First-principles data

laitakarite (Bi4Se2S) | r2SCAN+rVV10 | magnetic moment per atom: 0.00 Bohr magnetons per atom
YAs in P-6m2, no. 187 | Boltzmann transport with scattering in proportion to the density of states (r2SCAN's bands fitted to HSE06's, with spin-orbit coupling) | undoped Seebeck coefficient at 600 K (scattering rate proportional to the DOS): 78 uV/K | Seebeck coefficient α with DOS-proportional scattering at an n-type carrier density of 10²⁰ cm⁻³ and 600 K: 13 uV/K | Seebeck coefficient at 600 K and a hole concentration of 10²⁰ cm⁻³ (scattering rate proportional to the DOS): 15 uV/K
ScSbO4 in Pnc2, no. 30 | r²SCAN | largest principal value of the r2SCAN BTE lattice thermal conductivity tensor at 300 K: 19.66 W/m·K | r2SCAN-calculated κph/CLTE at T = 300 K: 4.43 MW/m
Te2SO7 in Pmn21, no. 31 | r2SCAN+D4 (remark: without LO-TO splitting) | ω_max(Γ): 1181 cm^-1
CdGe2I6 in R-3, no. 148 | r2SCAN+rVV10 | incompressibility: 18 GPa
Sc2InC in P63/mmc | PBEsol | magnetic moment per atom: 0.00 Bohr magnetons per atom
2H-SiC in P63mc, no. 186, carriers: electrons, per-atom: 0.1 | PBEsol | SC transition temperature (electron-doped, 0.1 e⁻/atom): 4.4 K | Tc (anisotropic, 0.1 e⁻/atom doping): 4.7 K | electron-phonon coupling constant λ at a doping of 0.1 electrons per atom: 0.48 | ω_log at an electron doping of 0.1 e/atom: 43.1 meV [measured: SiC (phase not stated): superconducting temperature = 1.5 K (heavily aluminium-doped)]
Ca4Sn4Te7Se in I4mm | r2SCAN+rVV10 | formation energy from the elements: -1.12 eV per atom
Li2BaNb4O8 in P21/m, no. 11 | r2SCAN+rVV10 with independent particles and HSE06's gap, where absorption reaches 1 per μm (remark: by direct transitions alone, 0.17 eV above the indirect gap) | threshold energy hν for an absorption coefficient of 1 per micron: 1.76 eV
Tm4S3 in Pm-3m, no. 221 | r²SCAN | V/N: 22.0 A^3/atom
AlNOF4 in Pmmn, no. 59 | r2SCAN+rVV10 | density ρ: 2.89 g/cc | energy relative to competing phases: -28 meV/atom | cohesive energy: 4.61 eV per atom
Sr3Ca6Sn2GeS12 in P3m1, no. 156 | r2SCAN+rVV10 | computed band gap: 1.17 eV
rock-salt BaO in Fm-3m, temperature: 600 | Boltzmann equation in r2SCAN | mean fractional phonon linewidth at T = 600 K from r²SCAN Boltzmann transport calculations: 24.70 %
Mo3Al2Ge4 in C2 | r²SCAN | computed band gap: 0.00 eV
InWO4 in Cmmm, no. 65 | r2SCAN+U | frequency of the lowest Γ-point optical mode: 92 cm^-1
W2ReC3(20-21) surface in P63/mmc, no. 194 | r²SCAN | surface energy per unit area: 3.55 J/m²
AlAsO4 in Cmmm, no. 65, temperature: 300, grain: 20 | r²SCAN | lattice contribution to the c-axis thermal conductivity at 300 K from Boltzmann transport theory at the r2SCAN level: 69.14 W/m·K
MgZn2N2 in P-3m1, no. 164 | G0W0 from r2SCAN (with r2SCAN's spin-orbit coupling added) | computed smallest direct gap from G0W0 with spin-orbit coupling: 1.54 eV | computed difference between the direct and fundamental band gaps (G0W0+SOC): 0.00 eV
Cs2Rb6AuIn11 in R-3c, no. 167 | r²SCAN | incompressibility: 13 GPa
Hf2ZrO6 in C2/m, no. 12 | r2SCAN0 | computed band gap: 7.53 eV
Ta2Nb4InSb in Pmmm, no. 47 | r²SCAN | modulus of rigidity: 47 GPa | Young modulus: 129 GPa
Cu7S3Cl4 in Cm, no. 8 | r2SCAN, for the best-conducting or the mean polarisation | lowest plasmon energy for the electric field along the most conductive direction or averaged over directions: 1.87 eV
Sc3AsSe3 in Pm-3m, no. 221, temperature: 300 | Boltzmann equation in r2SCAN | mean phonon Γ/ω (r2SCAN, 300 K): 1.3 % | relative coherence contribution to the lattice thermal conductivity at 300 K (BTE, r2SCAN): 2.48 %
BaAu2SnS4 in I222, no. 23 | r2SCAN+rVV10 | computed band gap: 0.99 eV
ordered Mg0.25Cd0.25Zn0.5P in P21, no. 4 | an optimally tuned hybrid (PBE-based) | tuned short-range exact-exchange admixture: 21.3 % | spatial spread of the Wannier orbital on which the hybrid functional is tuned: 3.78 Å²
Th11Fe12C18 in I-43m, no. 217 | r²SCAN | magnetic moment per atom: 0.00 Bohr magnetons per atom
ordered Na1.5Li0.5BeF4 in P21/c, no. 14 | r²SCAN | modulus of rigidity: 19 GPa | Young modulus: 50 GPa
Au3ScO6 in C2/m, temperature: 300 | r²SCAN | lattice contribution to the c-axis thermal conductivity at 300 K from Boltzmann transport theory at the r2SCAN level: 5.80 W/m·K
Ca2YC6 in C2/m | r²SCAN | absolute reflectance anisotropy between polarizations at 633 nm: 30 points | average interband ε2 from 800 to 2500 nm: 3.5 | volume-normalized absorption cross-section of a small spherical particle in water, averaged over λ = 700–1350 nm: 25.4 μm² per μm³ | volume-normalized absorption cross-section of a small spherical particle in water, averaged over λ = 400–700 nm: 14.3 μm² per μm³
GeSi2 in R-3, no. 148, temperature: 600, bands: hse06, carriers: electrons, doping: 21 | r2SCAN's bands fitted to HSE06's (with spin-orbit coupling) | Eg used (HSE06+SOC): 0.89 eV
Hf2ReCu in Fm-3m, no. 225 | r²SCAN | modulus of rigidity: 69 GPa | Young modulus: 183 GPa
ordered ZnSn0.5Si0.5As2(102) surface in I-42m, no. 121 | r2SCAN+rVV10 | surface energy per unit area: 0.84 J/m²